La7Ru2Ga2 (Imm2); DFT (r2SCAN); hyperbolic bandwidth 0.00 eV; interband ε_2 averaged over 800–2500 nm 47
Mg5PtAg4 (P4/mmm); DFT (r2SCAN); hyperbolic bandwidth 0.00 eV; interband ε_2 averaged over 800–2500 nm 23
La2ScGa (P21/m); DFT (r2SCAN); hyperbolic bandwidth 0.00 eV; interband ε_2 averaged over 800–2500 nm 45
Sr2HfPt4Ga3 (P-4m2); DFT (r2SCAN); hyperbolic bandwidth 0.00 eV; interband ε_2 averaged over 800–2500 nm 37
Ca5RhAu4 (P4/mmm); DFT (r2SCAN); hyperbolic bandwidth 0.00 eV; interband ε_2 averaged over 800–2500 nm 19
TaNb2W (P2/m); DFT (r2SCAN); hyperbolic bandwidth 0.00 eV; interband ε_2 averaged over 800–2500 nm 23
NiIr2Zn5 (I4/mmm); DFT (r2SCAN); hyperbolic bandwidth 0.00 eV; interband ε_2 averaged over 800–2500 nm 51
LaIr3Al2 (P6/mmm); DFT (r2SCAN); hyperbolic bandwidth 0.00 eV; interband ε_2 averaged over 800–2500 nm 37